PET-OMat-S (machine-learned potential) gives rock-salt PbTe [Fm-3m] a shear modulus (Hill average) of 17.68 GPa, a Young's modulus (Hill average) of 45.80 GPa, an elastic constant C11 of 90.25 GPa, an elastic constant C12 of 10.86 GPa, an elastic constant C44 of 9.56 GPa and a Poisson's ratio (Hill average) of 0.295. As measured, PbTe (Fm-3m) has a shear modulus of 21.1 GPa (300 K, ultrasonic pulse-echo), a Young's modulus of 58 GPa, a C11 of 107.95 GPa (single crystal, 303.2 K), a C12 of 7.7 GPa (300 K), a C44 of 13.43 GPa (single crystal, 303.2 K) and a Poisson's ratio of 0.28 (rock salt, ultrasonic sound velocity).
SevenNet-0 (machine-learned potential) gives In6GaN7 [R3m] a shear modulus (Hill average) of 50.66 GPa, a Young's modulus (Hill average) of 132.9 GPa, an elastic constant C11 of 195.6 GPa, an elastic constant C12 of 82.64 GPa, an elastic constant C13 of 70.00 GPa and an elastic constant C33 of 222.8 GPa.
MACE-MPA-0 (machine-learned potential) predicts that LaRu2Zn [P6_3/mmc] has a shear modulus (Hill average) of 13.93 GPa, a Young's modulus (Hill average) of 40.25 GPa, an elastic constant C11 of 153.4 GPa, an elastic constant C12 of 146.7 GPa, an elastic constant C13 of 83.20 GPa and an elastic constant C33 of 164.9 GPa.
MACE-MPA-0 (machine-learned potential) predicts that Co2ZnAs [Fm-3m] has a shear modulus (Hill average) of 31.00 GPa, a Young's modulus (Hill average) of 87.75 GPa, an elastic constant C11 of 200.0 GPa, an elastic constant C12 of 158.5 GPa, an elastic constant C44 of 40.58 GPa and a Poisson's ratio (Hill average) of 0.415.
PET-OMat-S (machine-learned potential) predicts that WMoN2 [Pmma] has a shear modulus (Hill average) of 221.2 GPa and a Young's modulus (Hill average) of 548.4 GPa.
GFN1-xTB (tight binding) predicts that Ga2PAs [P-4m2] (using the Al2PAs cell parameters) has a shear modulus (Hill average) of 37.36 GPa, a Young's modulus (Hill average) of 98.68 GPa, an elastic constant C11 of 150.0 GPa, an elastic constant C12 of 49.74 GPa, an elastic constant C13 of 75.38 GPa and an elastic constant C33 of 124.4 GPa.
MACE-MPA-0 (machine-learned potential) predicts that AgCuCd [Imma] has a shear modulus (Hill average) of 25.32 GPa and a Young's modulus (Hill average) of 68.47 GPa.
PET-OMAD-S (machine-learned potential) predicts that Pd3Li [Pm-3m] has a shear modulus (Hill average) of 53.33 GPa, a Young's modulus (Hill average) of 142.6 GPa, an elastic constant C11 of 180.9 GPa, an elastic constant C12 of 127.5 GPa, an elastic constant C44 of 84.58 GPa and a Poisson's ratio (Hill average) of 0.337.
EAM (force field) gives Fe4CoPtNi2 [P4mm] (remark: doubtful: it relaxed to a cell whose proportions differ from the given one's by over 8%) a shear modulus (Hill average) of 61.79 GPa, a Young's modulus (Hill average) of 165.7 GPa, an elastic constant C11 of 211.0 GPa, an elastic constant C12 of 167.1 GPa, an elastic constant C13 of 154.5 GPa and an elastic constant C33 of 190.6 GPa.
DFT-PBEsol gives Cs2HfI6 [Fm-3m] a shear modulus (Hill average) of 6.04 GPa, a Young's modulus (Hill average) of 15.30 GPa, an elastic constant C11 of 16.38 GPa, an elastic constant C12 of 8.18 GPa and an elastic constant C44 of 7.83 GPa.
PET-OMat-S (machine-learned potential) predicts that MnFeCo2Ni4 [Pmm2] has a shear modulus (Hill average) of 85.99 GPa, a Young's modulus (Hill average) of 221.8 GPa, a Poisson's ratio (Hill average) of 0.289, a longitudinal speed of sound in a polycrystal of 5.790 km/s, a transverse speed of sound in a polycrystal of 3.152 km/s and an elastic Debye temperature of 469.1 K.
MACE-MPA-0 (machine-learned potential) gives LiAg3O2 [R-3m] a shear modulus (Hill average) of 6.94 GPa, a Young's modulus (Hill average) of 20.05 GPa, an elastic constant C11 of 70.49 GPa, an elastic constant C12 of 60.26 GPa, an elastic constant C13 of 52.52 GPa and an elastic constant C33 of 72.16 GPa.